Formula & Space group & System & Functional & Remark & Result & experiment \\
\hline
ferroelectric orthorhombic O$_2$Zr(100) & - & thickness t = 7.9 Å & DFT-PBE & - & IP 7.27 eV & - \\
orthorhombic Cu$_2$HfIn$_2$O$_8$Sn & Imm2 & - & DFT-PBEsol & - & electronic DOS in a window of about ±0.4 eV centered on the Fermi energy 0.281 states/eV per atom; electron spin polarization in an energy window around E$_F$ -25.31 %; maximum local spin moment 0.144 μ_B & - \\
orthorhombic MnNb(010) & Cmmm & thickness t = 8.9 Å & DFT-PBEsol & - & γ$_{surf}$ 2.24 J m⁻² & - \\
PtSSe & P21/m & sheet, 2 layers & PBE+D3(BJ) & - & mean distance to the closest neighbouring atom 2.431 Å; separation of the outermost nuclei along the surface normal 7.552 Å; average layer-to-layer distance 4.922 Å & - \\
wurtzite AlP(10$\bar{1}$0) & P6$_3$mc & thickness t = 16.8 Å & DFT-PBE & - & γ$_{surf}$ 0.79 J m⁻² & - \\
tetragonal Cu$_2$Pt$_2$S$_3$Te & I4/mmm & - & DFT-PBEsol & doubtful: the cell and its end members may not have kept one structure & enthalpy of mixing ΔH$_{mix}$ from the P4/mmm end members PtCuTe$_2$ and PtCuS$_2$ 65.79 meV atom⁻¹ & - \\
monoclinic NbO$_4$Y(001) & P2/c & thickness t = 5.3 Å & DFT-PBE & - & IP 7.25 eV & - \\
rhombohedral GaInSSe & R3m & - & PBE+D3(BJ) & - & lowest Γ-point phonon frequency excluding acoustic modes (imaginary reported as negative) 50.24 cm⁻¹ & - \\
Sn2S3Se & Cm & sheet, 3 layers & PBE+D3 & doubtful & conduction band minimum below the vacuum level 5.31 eV & - \\
cubic BaO$_6$PbSnZr & F$\bar{4}$3m & - & DFT-PBE & - & formation energy from the elements -2.35 eV atom⁻¹ & - \\
wurtzite AlN(10$\bar{1}$0) & - & thickness t = 16.3 Å & DFT-PBE & - & IP 5.63 eV & AlN (P63mc): ionisation energy = 9.5 eV (air-exposed epitaxial film, unchanged after sputter and anneal, synchrotron ARUPS) \\
orthorhombic HfSi$_2$Ti(010) & Pmc2$_1$ & thickness t = 10.3 Å & MACE-MPA-0 (machine-learned potential) & - & γ$_{surf}$ 2.24 J m⁻² & - \\
monoclinic Al$_4$AsPSb$_2$ & Cm & - & DFT-r2SCAN & - & unit-cell parameter a 13.83 Å; lattice parameter b 4.153 Å; lattice parameter c 7.192 Å; crystal density 3.734 g/cc; mean distance to the closest neighbouring atom 2.475 Å; conventional-cell β 99.99 ° & - \\
rhombohedral Ge$_3$Hf$_3$N$_8$ & R3 & point defect C$_{N}$ (next to 3 Ge), substituted fraction x = 1/16 & DFT-PBE & - & total spin moment m$_s$ of the cell 0.999 μ_B; maximum local spin moment 0.399 μ_B & - \\
chalcopyrite CuInS2 & I-42d & (110) surface, 3.9 Å film & DFT-r2SCAN & - & conduction band minimum below the vacuum level 3.81 eV & CuInS2 (chalcopyrite, I-42d): electron affinity = 4.04 eV \\
O3-FeNaO$_2$(11$\bar{2}$0) & - & thickness t = 4.6 Å & DFT-PBE & not the ground state & mean distance to the closest neighbouring atom 1.992 Å; slab thickness between the outermost nuclei 3.305 Å; shortest nearest-neighbor distance 1.848 Å & - \\
monoclinic Si$_6$Ti$_2$W & C2/m & - & PET-MAD-S 1.6 (machine-learned potential) & - & B$_0$ 143 GPa & - \\
cooperite (PtS) & - & (101) facet, thickness t = 6.0 Å & WC & doubtful: it includes the strain energy of another functional's geometry & γ$_{surf}$ 0.85 J m⁻² & - \\
NiAl & - & (110) film, about 10 Å thick & DFT-PBE & - & electronic DOS in a window of about ±0.2 eV centered on the Fermi energy 0.498 states/eV per atom & - \\
ReSi$_4$V & - & film, in (100) orientation,, approximately 8 Å in thickness, {001}-oriented in the parent tetragonal frame, germanium in place of the outermost silicon & vdW-DF-cx & - & electronic DOS in a window of about ±0.2 eV centered on the Fermi energy 0.739 states/eV per atom & - \\
monoclinic IrO$_8$Ru$_2$V & Pm & - & PET-OMat-S (machine-learned potential) & - & B$_0$ 245 GPa & - \\
WC-type NNb & - & point defect V$_{N}$[0], 36 atoms per supercell & DFT-PBE & - & avg. 1NN radial relaxation around the defect (+ outward, − inward) 0.013 Å; maximum host-atom displacement Δr$_{max}$ 0.018 Å & - \\
orthorhombic GeSiTi & F222 & point defect Al$_{Si}$, substituted fraction x = 1/12 & DFT-r2SCAN & - & ΔE$_{sub}$ 0.12 eV & - \\
1T-Se$_2$Sn & P$\bar{3}$m1 & freestanding sheet, 2 ML & rev-vdW-DF2 & - & IP 6.14 eV & - \\